First-principles data

At the transition-state theory on HSE06-D3(BJ)//r2SCAN+rVV10 level, the reaction N-Hf(NMe2)3* + N2H4 → N-Hf(NMe2)2(NHNH2)* + HNMe2 (co-reactant's ligand exchange; following N-H* + Hf(NMe2)4 → N-Hf(NMe2)3* + HNMe2; the grafted Hf is bonded to one NH and one NH2 of the surface) on β-Si₃N₄(0001) surface with 6.0 NH₂/nm² and 6.0 NH/nm² (1.50 nm² cell) (remark: r2SCAN+rVV10 missed its lab check on barriers; a higher saddle may lie on the way) shows a lg(k/s⁻¹), adsorbed state → TS, at 100 °C of -2.1, a lg(k/s⁻¹), adsorbed state → TS, at 200 °C of 1.1, a lg(k/s⁻¹), adsorbed state → TS, at 300 °C of 3.2 and a lg(k/s⁻¹), adsorbed state → TS, at 400 °C of 4.7. At the transition-state theory on HSE06-D3(BJ)//r2SCAN+rVV10 level, the reaction F* + H* → HF(g) (recombinative desorption) at the two atoms of one dimer (Si-F and Ge-H) on otherwise H-covered Si(001)-2×1 (2.36 nm² cell) (remark: r2SCAN+rVV10 missed its lab check on barriers; the products lie above the transition state) shows a log₁₀(k/s⁻¹) for barrier crossing at 400 °C of -5.4, a log₁₀(k/s⁻¹) for barrier crossing at 600 °C of -1.1, a log₁₀(k/s⁻¹) for barrier crossing at 800 °C of 1.6 and a log₁₀(k/s⁻¹) for barrier crossing at 1000 °C of 3.4. At the transition-state theory on HSE06-D3(BJ)//r2SCAN+rVV10 level, the etch step (*Si)(*SiH)2SiH + H2O(g) + H2O(g) → (*Si)(*SiH)2Si(OH) + H2(g) + H2O(g) (H2O replacing H, with a second H2O as the proton's relay) on Si(110):H (1 H per top Si) (1.25 nm² cell) (remark: r2SCAN+rVV10 missed its lab check on barriers) shows a log₁₀[k(25 °C)/s⁻¹] for reaction from the adsorbed complex of -13.1, a log₁₀[k(250 °C)/s⁻¹] for reaction from the adsorbed complex of -3.7 and a log₁₀[k(600 °C)/s⁻¹] for reaction from the adsorbed complex of 1.2. According to transition-state theory on rev-vdW-DF2//r2SCAN+rVV10, the reaction O-SiH(NMe2)2* + H2O → O-SiH(NMe2)(OH)* + HNMe2 (co-reactant's ligand exchange; following O-H* + SiH(NMe2)3 → O-SiH(NMe2)2* + HNMe2; the grafted Si is bonded to one O of the surface) on amorphous SiO₂ with 4.1 OH/nm² (1.45 nm² cell) (remark: r2SCAN+rVV10 missed its lab check on barriers; a higher saddle may lie on the way; one patch of a glass that a learned potential made) has a lg(k/s⁻¹), adsorbed state → TS, at 300 °C of 9.7 and a lg(k/s⁻¹), adsorbed state → TS, at 400 °C of 10.3. At the transition-state theory on RPBE//r2SCAN+rVV10 level, the reaction H* + H* → H2(g) (recombinative desorption) at two neighbouring top atoms (Sc-H and Ga-H) on H-covered GaN(0001) (H on three top atoms in four, 1.05 nm² cell) (remark: r2SCAN+rVV10 missed its lab check on barriers) shows a log10 of the rate constant in s⁻¹ at 700 °C of 8.6, a log10 of the rate constant in s⁻¹ at 900 °C of 9.4 and a log10 of the rate constant in s⁻¹ at 1100 °C of 9.9. According to transition-state theory on rev-vdW-DF2//r2SCAN+rVV10, the etch step *WOCl3 + *Cl → WOCl4(g) (the W is an adatom, and takes Cl from the terrace) on W(110) with 5.3×10¹⁴ Cl/cm² on its terrace (1.13 nm² cell) (remark: not checked against measurements; the products lie above the transition state) has a log10 of the rate constant for crossing the barrier (in s⁻¹) at 25 °C of 0.8, a log10 of the rate constant for crossing the barrier (in s⁻¹) at 250 °C of 5.9 and a log10 of the rate constant for crossing the barrier (in s⁻¹) at 600 °C of 8.6. At the transition-state theory on RPBE//r2SCAN+rVV10 level, the reaction Hf(NMe2)4 → Hf(NMe2)3* + NMe2* (dissociative adsorption) on bare AlN(101̄0) facet (0.93 nm² cell) (remark: r2SCAN+rVV10 missed its lab check on barriers; a barrierless path may exist; a higher saddle may lie on the way; a lower path may exist; crowded by its periodic images; the saddle covers only a later part of the step) shows a log10 of the rate constant in s⁻¹ from the start of the path at 100 °C of 11.5, a log10 of the rate constant in s⁻¹ from the start of the path at 200 °C of 11.8, a log10 of the rate constant in s⁻¹ from the start of the path at 300 °C of 12.0 and a log10 of the rate constant in s⁻¹ from the start of the path at 400 °C of 12.2. At the transition-state theory on rev-vdW-DF2//r2SCAN+rVV10 level, the reaction O-H* + MoF6 → O-MoF5* + HF (first ligand exchange) on hydroxylated (1̄11) surface of monoclinic HfO₂, bearing 2.3 terminal and 2.3 bridging OH groups per square nanometre (1.31 nm² cell) (remark: r2SCAN+rVV10 missed its lab check on barriers; other bonds change too) shows a lg(k/s⁻¹), adsorbed state → TS, at 100 °C of 4.5, a lg(k/s⁻¹), adsorbed state → TS, at 200 °C of 6.4, a lg(k/s⁻¹), adsorbed state → TS, at 300 °C of 7.7 and a lg(k/s⁻¹), adsorbed state → TS, at 400 °C of 8.5. According to transition-state theory on r2SCAN+rVV10, the reaction Cl* + H* → HCl(g) (recombinative desorption) at the two atoms of one dimer (Si-Cl and Si-H) on otherwise clean Si(001) 2×1 surface with one Sb atom in the nearest equivalent outermost-layer site not bonded to the site (2.36 nm² cell) (remark: this method missed its lab check on barriers; the products lie above the transition state; the saddle may be that of another motion) has a log10 of the rate constant in s⁻¹ at 400 °C of -5.5, a log10 of the rate constant in s⁻¹ at 600 °C of -0.9, a log10 of the rate constant in s⁻¹ at 800 °C of 2.1 and a log10 of the rate constant in s⁻¹ at 1000 °C of 4.1. At the transition-state theory on rev-vdW-DF2//r2SCAN+rVV10 level, the reaction F* + H* → HF(g) (recombinative desorption) at an atom of a step's edge and the lower terrace's nearest (C-F and Si-H) on otherwise H-passivated 4H-SiC(0001) surface with bilayer-high steps (2.62 nm² cell) (remark: r2SCAN+rVV10 missed its lab check on barriers) shows a log10 of the rate constant in s⁻¹ at 1100 °C of 5.6, a log10 of the rate constant in s⁻¹ at 1350 °C of 7.0 and a log10 of the rate constant in s⁻¹ at 1600 °C of 8.0. According to transition-state theory on rev-vdW-DF2//r2SCAN+rVV10, the reaction GeH4(g) → GeH3* + H* (dissociative adsorption) at the two atoms of one dimer (bare Ge and bare Ge) on clean Si₀.₇₅Ge₀.₂₅(001)-(2×1), coherently strained to the Si lattice constant (−1.0%) (2.36 nm² cell) (remark: r2SCAN+rVV10 missed its lab check on barriers; one random arrangement of the alloy) has a lg(k/s⁻¹), adsorbed state → TS, at 800 °C of 9.2 and a lg(k/s⁻¹), adsorbed state → TS, at 1000 °C of 9.7. At the transition-state theory on HSE06-D3(BJ)//r2SCAN+rVV10 level, the etch step *AlF2 + *O + HF(g) + HF(g) → *AlF2-F + *O-H + HF(g) (HF splitting its H-F bond over AlF2 and O, with a second HF as the proton's relay) on a-Al₂O₃ (7.2 F/nm²) (at a site with one Al that starts bonded to F at 1.65, F at 1.72, O at 1.79 and O at 1.82 Å, 1.11 nm² cell) (remark: not checked against measurements; a higher saddle may lie on the way; a lower path may exist; one patch of a glass that a learned potential made; one site of one small amorphous model; the barrier may be largely the molecule's release from another site; the products lie above the transition state; the surface is metastable, as it has a lower form) shows a log₁₀[k(25 °C)/s⁻¹] for reaction from the adsorbed complex of -5.2, a log₁₀[k(250 °C)/s⁻¹] for reaction from the adsorbed complex of 2.8 and a log₁₀[k(600 °C)/s⁻¹] for reaction from the adsorbed complex of 7.1.